- Cr4 Cu1 Ga1 Te8 in F4̄3m: r2SCAN+rVV10 magnitude of m_s(Cr) with SOC 3.11 μB, total spin moment M_spin with spin–orbit coupling (SOC) 11.87 μB per formula unit
- In4 Nd1 Ni1 in Cmcm: r2SCAN meta-GGA bulk modulus 75 GPa
- Sr2MnN3 in Cmce: r2SCAN shifted to the HSE06 gap index of refraction for a-polarized light (589 nm) 3.58, RI at 589 nm (along b) 2.75, refractive index at 589 nm for light polarized along c 3.14
- BaGa2SiO6 in C2/c: r2SCAN meta-GGA volume 14.7 Å3/atom